Q: What does r²SCAN+U+rVV10 shifted to the HSE06 gap give for MoP5O15 (No. 11)?
A: The theoretical energy difference ΔE (absorption onset minus band gap) is 0.39 eV, the optical absorption edge at 10 μm⁻¹ (direct transitions only) is 2.81 eV, the direct-transition absorption coefficient α(589 nm) is 0.51 per μm and the ideal solar cell efficiency η (thickness L = 0.5 μm, direct absorption) is 7.2 %.

Task: estimate the r²SCAN+U result for Pb2PuO5 (No. 12).
Answer: minimum plutonium–oxygen bond distance d_min 1.88 Å and minimum lead–oxygen bond distance d_min 2.28 Å

Q: What does r²SCAN+SOC give for C14H12AgN3O5 (No. 2)?
A: The spin-splitting energy ΔE (VB) is 0.00 meV, the coefficient α of the SOC-induced valence-band spin splitting is 0.00 eV Å, the spin splitting of the conduction band is 0.00 meV and the conduction band spin splitting parameter α_c is 0.00 eV Å.

Q: What does r²SCAN give for MgCrVS4 (Imma)?
A: The onset of opposite-spin states below the top of the valence band is 0.75 eV and the opposite-spin CBM relative to the overall CBM is 0.79 eV.

Q: What does HSE give for ReO2Br2 (No. 139)?
A: The magnitude of the largest Re magnetic moment within atomic spheres is 0.28 Bohr magnetons and the magnitude of the largest Br magnetic moment within atomic spheres is 0.11 Bohr magnetons.

Q: What does r²SCAN+U+rVV10 give for V(C4O4)F·2H2O (P21/c)?
A: The average Bader charge of V is 2.10 e, the average Bader charge of H is 0.66 e, the average Bader charge of C is 0.87 e, the average Bader charge of O is -1.25 e and the average Bader charge of F is -0.74 e.

Task: estimate the r²SCAN result for La3CuAg2In3 (No. 189).
Answer: reflectivity for light of wavelength 450 nm 50 %, reflectivity for light of wavelength 550 nm 58 %, reflectivity for light of wavelength 633 nm 58 % and reflectivity for light of wavelength 650 nm 59 %

Q: What does r²SCAN+rVV10 give for CoZr6Br15 (No. 229)?
A: The Pugh ratio (K/G) is 1.48, the longitudinal sound velocity v_L is 3.58 km s⁻¹, the sound velocity v_T (shear mode) is 2.13 km s⁻¹, the mean acoustic wave velocity is 2.36 km s⁻¹, the θ_D is 233 K and the minimum lattice thermal conductivity is 0.48 W/m-K.

Task: estimate the r²SCAN result for Hf2ZrBi (No. 11).
Answer: average Bader charge of Hf 0.29 e, average Bader charge of Zr 1.08 e and average Bader charge of Bi -1.66 e

Q: What does r²SCAN+rVV10 give for (NO2)IrF6 (Cmmm)?
A: The electron effective mass for density of states calculations is 34 m0, the conduction band effective density of states N_c at room temperature is 5e+21 per cm³, the splitting between the lowest CB and the next like-spin CB is 0.00 eV, the valence-band density-of-states effective mass is 28 m0, the effective density of states at the valence band edge at room temperature is 3.6e+21 per cm³ and the energy separation to the next valence band of the same spin is 0.45 eV.

Q: What does r²SCAN+rVV10 give for Ba2LaYSe4 (P2/m)?
A: The electric field gradient V_zz at La is 2.92 ×10²¹ V/m², the asymmetry parameter of the electric field gradient at La is 0.42, the La quadrupolar coupling magnitude is 14.6 MHz, the maximum lanthanum nuclear quadrupole resonance (NQR) frequency is 3.06 MHz, the electric field gradient V_zz at Y is 0.91 ×10²¹ V/m² and the asymmetry parameter of the electric field gradient at Y is 0.47.

Q: What does r²SCAN give for SrIrIO6 (P312)?
A: The energy spacing of the two uppermost valence bands is 0.01 eV.